Computed values

| compound | symmetry | method | energy relative to the wurtzite structure [meV/atom] |
|---|---|---|---|
| cubic gallium(III) nitride | - | LAK | 9.72 |
| InN (indium(III) nitride) | P$\bar{6}$m2, no. 187 | SevenNet-l3i5 (machine-learned potential) | 512.8 |